First-principles data

| Formula | Symmetry | Case | Theory | Defect formation enthalpy ΔHf [eV] |
|---|---|---|---|---|
| ScZr | P3m1 | point defect V(Sc)⁰ (site 2 of 5), 40-atom cell, Sc-rich | DFT-PBE | 2.28 |
| HfTi4N5 | R-3m | point defect Ti(Hf)⁰, 40-atom cell, from the pure elements | PET-MAD-S 1.6 (machine-learned potential) | -0.25 |
| YScSi2O7 | C2 | point defect O(i)⁰, 33-atom cell, from the pure elements | SevenNet-l3i5 (machine-learned potential) | 1.93 |
| NaLiNb2O6 | R3 | neutral Li interstitial, 40-atom cell, from the pure elements | DFT-PBE | -0.51 |